Computed values

Formula & Space group & Functional & Magnetization M [Bohr magnetons per atom] \\
\hline
AgNi3In & No. 12 & TM & 0.13 \\